- clean W(110), reaction Hf(NEtMe)4 → C12H31HfN4* + H* (by C-H scission; Hf(NEtMe)4 = tetrakis(ethylmethylamido)hafnium) at a full inhibitor layer of ethanol (bound by EtOH → C2H5O* + ½ H2; 6.7 per nm²), 1.48 nm² cell: optB88-vdW//r²SCAN+rVV10 (remark: not checked against measurements; the inhibitors move aside, over an unknown barrier) reaction energy from the separated reactants to the adsorbed products 0.62 eV
- splitting of chemisorbed SiClF2 into adsorbed SiF2 and a chlorine adatom on Si-terminated Mo3Si(110): RPBE//rev-vdW-DF2 (remark: not checked against measurements) ΔrE for separately adsorbed species 0.32 eV
- CH3CHC(CH)CHCHCH* → CHCHCHCCH* + CH3CH* on Si-terminated CoSi2(111): RPBE//rev-vdW-DF2 (remark: not checked against measurements) ΔrE for separately adsorbed species -0.10 eV
- acac loss from adsorbed Rh(C2H4)(acac), giving Rh(C2H4)* + acac*, on Rh(211), acac: acetylacetonate: r²SCAN+rVV10//rev-vdW-DF2 (remark: this method puts whole depositions too far uphill; the slab's lower magnetic state isn't used) ΔrE for separately adsorbed species -0.29 eV
- CH3NH(a) → CH2NH(a) + H(a) on RhAl(110)-Al/Rh: rev-vdW-DF2 (remark: not checked against measurements) ΔrE for separately adsorbed species 0.14 eV
- dissociation of adsorbed CH into C and H adatoms on the Si-terminated Mo5Si3(110) surface: RPBE//rev-vdW-DF2 (remark: not checked against measurements) ΔrE for separately adsorbed species 0.69 eV
- reaction CH3* + O* → CH2* + OH* on the Ru(10-11) surface: optB88-vdW//rev-vdW-DF2 (remark: not checked against measurements) ΔrE for separately adsorbed species 0.34 eV
- α-AlF3(01-12) plus one AlF3 unit, ligand transfer F* + SiCl4 → Cl* + SiFCl3, which hands Cl to the added Al atom (originally bonded to 5 F), 1.92 nm² cell: HSE06-D3(BJ)//r²SCAN+rVV10 (remark: not checked against measurements; the product has a lower form) reaction energy from the separated reactants to the separated products 0.69 eV, desorption energy (E_des) of the gas-phase product 1.11 eV
- amorphous Si3N4, surface groups: 4.3 NH2/nm² + 4.3 NH/nm², reaction N-H* + HfCp2Cl2 → N-Hf(C5H5)2Cl* + HCl (HfCp2Cl2 = dichlorobis(cyclopentadienyl)hafnium) at a full inhibitor layer of acetic acid (bound by AcOH + NH2* → C2H3O2* + NH3; 4.3 per nm²), less one molecule per cell,, 1.16 nm² cell: ωB97M-V//r²SCAN+rVV10 (remark: not checked against measurements; a spectator ligand has slipped on or left its metal; its edge-sharing tetrahedra may be unusually reactive; one patch of a glass that a learned potential made; the slab has a lower form) reaction energy from the separated reactants to the adsorbed products 1.71 eV
- borosilicate glass with four B to 15 Si (modelled as Si30B8O72), reaction Si-O + H2O → Si-OH + H-O of one molecule with one Si-O bond, at one 1.63 Å bond picked for a low transition state and for a low product, with the attacked Si bonded to 4 O, and the leaving O to 1 B and 1 Si at an angle of 137° to the bond: PBE0-D3(BJ) on r²SCAN+rVV10 geometries (remark: the same calculation in r2SCAN+rVV10 missed its lab check on reaction energies; the glass is a bond-switching model) reaction energy ΔE referenced to the isolated molecule and the bare glass, negative if favorable -0.75 eV
- amorphous Ta2O5 with 4.7 OH per nm², reaction [C5H13O2Si]* + Ru(tmm)(CO)3 → [C5H13O2Si]Ru(tmm)(CO)2* + CO (Ru(tmm)(CO)3 = tricarbonyl(trimethylenemethane)ruthenium) at a full inhibitor layer of trimethoxy(propyl)silane (bound by Si(nPr)(OMe)3 + H* → SiC5H13O2* + CH4O; 1.6 per nm²), less one molecule per cell,, 1.27 nm² cell: HSE06-D3(BJ)//r²SCAN+rVV10 (remark: not checked against measurements; one patch of a glass that a learned potential made; the slab has a lower form) reaction energy from the separated reactants to the adsorbed products 0.65 eV, reaction energy from the separated reactants to the separated products 1.00 eV
- otherwise hydrogen-terminated Si(110) surface, reaction SnH3* → SnH* + H2(g) (elimination from an adsorbed fragment; the group's H leaves with one of its own H atoms) at two bonded surface atoms (Si-SnH3 and Si-H), 1.25 nm² cell: ωB97M-V//r²SCAN+rVV10 (remark: not checked against measurements; the surface rearranged as it relaxed) reaction energy including product desorption 0.69 eV, energy change of reaction up to the adsorbed products 0.55 eV, E_des of the gaseous product 0.15 eV
- amorphous HfO2 film surface with an areal OH density of 6.7/nm², reaction O-H* + HfCp(NMe2)3 → O-Hf(C5H5)(NMe2)2* + HNMe2 (HfCp(NMe2)3 = (cyclopentadienyl)tris(dimethylamido)hafnium), 1.19 nm² cell: optB88-vdW//r²SCAN+rVV10 (remark: not checked against measurements; one patch of a glass that a learned potential made) reaction energy from the separated reactants to the adsorbed products -2.43 eV, reaction energy from the separated reactants to the separated products -1.63 eV, reaction energy between isolated reactants and isolated products, surface annealed -1.85 eV, product desorption energy 0.79 eV
- clean Cu(111), reaction Ru(EtCp)2 → C14H17Ru* + H* (by C-H scission; Ru(EtCp)2 = bis(ethylcyclopentadienyl)ruthenium) at a full inhibitor layer of trichloro(propyl)silane (bound by Si(nPr)Cl3 → SiC3H7Cl2* + Cl*; 2.0 per nm²), 1.48 nm² cell: optB88-vdW//r²SCAN+rVV10 (remark: not checked against measurements; the inhibitors move aside, over an unknown barrier) reaction energy from the separated reactants to the adsorbed products 0.26 eV
- Mo(OH)Cl4* → MoOCl4* + H* on the Mo/N-terminated β-Mo2N(001) surface: r²SCAN+rVV10//rev-vdW-DF2 (remark: this method puts whole depositions too far uphill; may include the slab's own magnetism) ΔrE for separately adsorbed species -0.16 eV
- the reaction Si2H6* → 2 SiH3* on Mo(110) precovered with 10.7 Si per nm², 1.12 nm² cell: r²SCAN+rVV10//rev-vdW-DF2 (remark: not checked against measurements) ΔrE for separately adsorbed species -1.53 eV
- SiH2N(CH3)2* dissociation into N(CH3)2* + SiH2* on the silicon-terminated (210) surface of HfSi (b < c < a setting): rev-vdW-DF2 (remark: not checked against measurements) ΔrE for separately adsorbed species 0.42 eV
- a-Si2N2O surface with 1.7 NH2 nm⁻², 3.4 OH nm⁻² and 3.4 NH nm⁻², reaction N-H* + SiH3Cl → N-SiH3* + HCl, 1.18 nm² cell: HSE06-D3(BJ)//r²SCAN+rVV10 (remark: not checked against measurements; its edge-sharing tetrahedra may be unusually reactive; one patch of a glass that a learned potential made; the slab has a lower form) reaction energy from the separated reactants to the separated products 0.33 eV
- Al(CH2CHCH2)Cl2(a) → Al(CH2CHCH2)Cl(a) + Cl(a) on IrAl(110)-Al/Ir: rev-vdW-DF2 (remark: this method puts whole depositions too far uphill) ΔrE for separately adsorbed species 0.07 eV
- otherwise clean Si(001)-2×1, with one P atom in the nearest like top site that isn't bonded to the site, reaction Cl* + H* → HCl(g) (recombinative desorption) at the two atoms of one dimer (Si-Cl and Si-H), 2.36 nm² cell: rev-vdW-DF2//r²SCAN+rVV10 (remark: not checked against measurements) reaction energy including product desorption 2.69 eV
- amorphous MoO3, OH coverage 4.1 nm⁻² (native MoOx model), reaction O-H* + Ru(C6H6)(chd) → O-Ru(chd)(C6H6·H)* (Ru(C6H6)(chd) = (benzene)(1,3-cyclohexadiene)ruthenium), 1.46 nm² cell: r²SCAN+rVV10 (remark: not checked against measurements; one patch of a glass that a learned potential made) reaction energy from the separated reactants to the adsorbed products -1.28 eV
- amorphous SiO2 film surface with an areal OH density of 4.1/nm², reaction O-H* + SiMe3(NMe2) → O-SiMe3* + HNMe2 (SiMe3(NMe2) = (dimethylamino)trimethylsilane), 1.45 nm² cell: rev-vdW-DF2//r²SCAN+rVV10 (remark: not checked against measurements; one patch of a glass that a learned potential made; the slab has a lower form) reaction energy from the separated reactants to the adsorbed products -1.37 eV, reaction energy from the separated reactants to the separated products -0.87 eV, reaction energy between isolated reactants and isolated products, surface annealed -0.95 eV, product desorption energy 0.50 eV
- otherwise uncovered germanium (001) surface with 2×1 periodicity, reaction GeH2* → Ge* + H2(g) (elimination from an adsorbed fragment; the group's H leaves with one of its own H atoms) bridging neighbouring atoms of two dimers in one row (Ge and Ge), 2.56 nm² cell: r²SCAN+rVV10 (remark: not checked against measurements; other bonds change too; the surface rearranged as it relaxed) reaction energy including product desorption 0.47 eV, energy change of reaction up to the adsorbed products 1.16 eV
- the reaction cyclo[CH(SiH2)CHCHCHCH]* → (Cp)* + SiH2* on Si-terminated IrSi(011) (axes b < a < c): r²SCAN+rVV10//rev-vdW-DF2 (remark: not checked against measurements) ΔrE for separately adsorbed species 0.30 eV
- surface reaction Al(C2H5)3I_ads → Al(C2H5)2I_ads + C2H5_ads at the Al/Sc-terminated (111) surface of Al3Sc: optB88-vdW//rev-vdW-DF2 (remark: this method puts whole depositions too far uphill; an adsorbate has partly split) ΔrE for separately adsorbed species -0.57 eV
- splitting of chemisorbed SiH2F2 into adsorbed SiHF2 and a hydrogen adatom on Si-terminated NiSi2(111): r²SCAN+rVV10//rev-vdW-DF2 (remark: not checked against measurements) ΔrE for separately adsorbed species -0.85 eV
- bare amorphous InGaZnO4, etch step HBr(g) → Br (on 2 Zn) + H (on 1 O) (HBr splitting its H-Br bond, starting over In and O), 1.16 nm² cell: rev-vdW-DF2//r²SCAN+rVV10 (remark: not checked against measurements; one patch of a glass that a learned potential made) reaction energy relative to the separated reactants -2.47 eV
- reaction CH3NC* + O* → CH2NC* + OH* on the Ni(111) surface: r²SCAN+rVV10//rev-vdW-DF2 (remark: not checked against measurements) ΔrE for separately adsorbed species 0.48 eV
- hydroxylated m-ZrO2(-111) with 4.5 × 10¹⁴ bridging OH/cm², reaction [C4H11O3P]* + Ru(tmm)(CO)3 → [C4H11O3P]Ru(tmm)(CO)2* + CO (Ru(tmm)(CO)3 = tricarbonyl(trimethylenemethane)ruthenium) at a full inhibitor layer of butylphosphonic acid (bound by BuPO3H2 + OH* → PC4H10O3* + H2O; 4.5 per nm²), less one molecule per cell,, 1.33 nm² cell: HSE06-D3(BJ)//r²SCAN+rVV10 (remark: not checked against measurements; the reference layer relaxed to a lower form) reaction energy from the separated reactants to the adsorbed products 1.43 eV, reaction energy from the separated reactants to the separated products 1.68 eV
- reaction cyclo[CCCHCHCH]* → CCHCHCHC* on Si-terminated ZrSi2(021) (axes c < a < b): optB88-vdW//rev-vdW-DF2 (remark: not checked against measurements) ΔrE for separately adsorbed species 0.78 eV
- C2H2* → 2 CH* on Al-terminated Al3Ta(110): rev-vdW-DF2 (remark: not checked against measurements) ΔrE for separately adsorbed species 0.13 eV
- the reaction Al(CH3)(Cp)* → Al(Cp)* + CH3* on Al-terminated RuAl(100): RPBE//rev-vdW-DF2 (remark: this method puts whole depositions too far uphill) ΔrE for separately adsorbed species -0.12 eV